Computed values

formula	system	functional	distance from Hf to its nearest bonded O neighbour [angstrom]	length of the longest hafnium–oxygen bond [angstrom]	hafnium–chlorine bond distance to the adsorbate [angstrom]
hydroxylated monoclinic HfO2(-111), with 2.3 terminal OH and 2.3 bridging OH per nm²	surface Hf atom (bonded to 6 O, and to Cl of the adsorbate; 1.6 Å below the adsorbate-free surface's top heavy atom) beside intact adsorbed HfCp2Cl2, coverage 0.76 per nm²	r2SCAN+rVV10	2.06	2.24	2.62